Calculated properties

r2SCAN ΔSCF on r2SCAN+rVV10 geometries predicts that a Cl atom (bonded to Si, and to Ni of the surface; one of 2 alike) of intact adsorbed SiHCl3 on clean NiSi(010) (Pnma setting, b the shortest axis) (at a coverage of 0.89/nm²) (remark: its lab check passed, but had no case like this; the thin slab distorts; the surface is metastable, as it has a lower form; at best metastable, as a reacted form is lower) has a BE(Cl 2p3/2) relative to the Fermi edge with single-line experimental calibration of 198.54 eV.
B2GP-PLYP-D3(BJ)//ωB97X-D3(BJ) predicts that gaseous GaMe2(CH2tBu) (name: dimethyl(neopentyl)gallium) (remark: not checked against measurements) has an adiabatic ionization energy (AIE) of 7.99 eV.
HSE06 gives an O vacancy with added F near the interface of amorphous Al2O3 on β-Ga2O3(-201) (1.1 Å into the β-Ga2O3 from interface 1) (remark: one site in one model; shallow levels aren't counted) a stable charge across the gap of β-Ga2O3 of 1 e.
PBEsol ΔSCF on r2SCAN+rVV10 geometries gives a Co atom (in C5H5Co; bonded to 5 C, and to 4 Mo of the surface) of the adsorbed product of the step Co(C5H5)(CO)* → Co(C5H5)* + CO* (earlier: CoCp(CO)2 dissociates at its bond to CO) on bare Mo(110) (coverage 0.89 per nm²) (remark: not checked against measurements; the product may have lower forms; less sure for a transition metal in a compound) a core-level Co 2p3/2 binding-energy shift (relative to Co bonded to 7 C in gaseous CoCp(CO)2, after adding the adsorbate-free surface's work function) of -3.03 eV.
r2SCAN+rVV10 predicts that one CH4 molecule in hydrogenated amorphous silicon carbonitride (SiCN:H) with 39% H (modelled as Si36N22C28H54) (at one cell's lowest site, centred 2.33 Å from the nearest atom of the undisturbed glass, closest contact H to H 2.15 Å, at rest) (remark: the glass is a bond-switching model) has a harmonic vibrational frequency of the guest's highest mode with the glass atoms frozen of 3130 cm-1, a 2nd highest harmonic normal-mode frequency of the gas species with the glass network fixed of 3130 cm-1, an ω_harm of the guest (3rd highest mode, fixed host) of 3120 cm-1, a 4th largest harmonic wavenumber of the guest species with the host immobilized of 3000 cm-1, a 5th largest harmonic wavenumber of the guest species with the host immobilized of 1550 cm-1 and a 6th largest harmonic wavenumber of the guest species with the host immobilized of 1540 cm-1.
LC-ωPBE-D3(BJ)/SMD//B3LYP-D4 predicts that the aqueous oxidation of the Si-Ge bond of SiH-Ge at a corner of a ten-atom cage cut from silicon and capped with H, as on a (111) face, with Si elsewhere (a cluster model of SiGe) by H2O2 (3 further explicit waters, etchant at 1 mol/L, an alternative to the lowest path found, one-step oxidation) (remark: this method missed its lab check; ωB97M-V's barriers for Ge and SiGe are far above those from measured etch rates) has an activation free energy at 25 °C (largest rise from the reactants or any earlier minimum) of 162.7 kJ mol⁻¹.
HSE06 gives the silver interstitial in silicon a shortest Ag–Si separation, defect charge +1 of 2.48 angstrom.
DD-r2SCAN predicts that a magnesium atom occupying an aluminum lattice site adjacent to an oxygen atom occupying a nitrogen lattice site in aluminum nitride (ground-state structure at each charge state q) (remark: not checked against measurements) has a relaxation volume in charge state +1 with the Fermi level at the valence band maximum of 3.9 Å³, a trace of the relaxation volume tensor for q = +1, EF at the CBM of 10.9 Å³, a linear strain dependence of the formation energy under in-plane biaxial tension on (001), defect charge +1, Fermi level pinned at the valence band edge of -49 meV/%, a strain sensitivity of the defect formation energy under [100] uniaxial tensile stress, signed minimum over orientations (q = +1, Fermi level at VBM) of -19 meV/% and a maximum strain derivative of the defect formation energy over orientations, uniaxial tension along [100], charge state +1, Fermi level at the VBM of -14 meV/%.